Computed values

Calculations on the (1 0 0) surface of tetragonal CoPd3Ni4 (#139) (5.5 Å slab) with r²SCAN yield a surface energy of 2.05 J/m^2.

With PBEsol, we obtain for the (1 0 0) surface of orthorhombic CoIn2 (#70) (3.9 Å slab) a surface energy of 1.11 J/m^2.